Calculated properties

[GGA-PBEsol] CoPt3Ge2Si2 (Pm, monoclinic), constrained to the CoNi3Ge2Si2 lattice: DOS within ~0.2 eV of EF = 0.232 states/eV per atom
[AM05] MnFe3 (P-6m2) (remark: doubtful: it includes the strain energy of another functional's geometry): structural energy difference relative to the Cmmm form = -92.85 meV atom⁻¹
[SevenNet-0 (machine-learned potential)] Mg2GeSiO6 (R3, rhombohedral): elastic stiffness constant C44 = 75.52 GPa, Poisson's ratio (Voigt–Reuss–Hill average) = 0.274, polycrystalline P-wave velocity = 8.417 km s⁻¹, shear sound speed (polycrystalline) = 4.696 km s⁻¹, θD from elastic constants = 732.8 K
[PET-OMat-S (machine-learned potential)] ZrSnS4 (Cmmm): formation energy per atom = -0.83 eV/atom
[HSE06+D3(BJ)-ATM] HgZn3S3Te (Cm, monoclinic), uniaxial [001] strain of +0.75% (remark: doubtful: it includes the strain energy of another functional's geometry): strain energy = 0.606 meV atom⁻¹
[SevenNet-0 (machine-learned potential)] GaAlP2 (R3m, rhombohedral): bulk elastic modulus = 78 GPa
[GGA-PBEsol] zinc-blende SnGe (remark: without LO-TO splitting): highest optical phonon frequency at Γ = 218 cm-1
[GGA-PBE] TiTaRu2 (Pmma): formation energy per atom = -0.53 eV/atom
[GGA-PBEsol] CuGaSn (I4mm): volume = 17.9 Å³ per atom
[GFN1-xTB (tight binding)] PbSi9 (I-4, tetragonal) (remark: doubtful: the gap is so narrow that the bands may be inverted): harmonic average of the effective mass of holes over crystal directions = 0.288 mₑ
[PET-OMat-S (machine-learned potential)] L10 AuCu (P4/mmm, tetragonal) (remark: without LO-TO splitting): highest optical phonon frequency at Γ = 188 cm-1
[AM05] In5Sc3N8 (Cmm2): calculated band gap Eg = 0.92 eV
[GGA-PBE] Ba2ZrTiO6 (P4/mmm, tetragonal), uniaxial [001] strain of +1.6%: calculated Eg (direct) = 2.257 eV
[LDA (VWN)] TiNb (Pm-3m, cubic) (remark: doubtful): ⟨vF⟩ = 3.764 10⁵ m/s
[GGA-PBE] Na3ScI6 (Fm-3m), at 3 GPa: calculated band gap Eg = 2.10 eV
[GGA-PBEsol] MgZnO2 (R3m, rhombohedral), (0001) biaxial strain, ε = +1.2%: lowest zone-center optical phonon frequency (negative if imaginary) = 119.8 cm-1, mean high-frequency relative permittivity = 3.949, directionally averaged long-wavelength refractive index = 1.987, ne − no = -0.051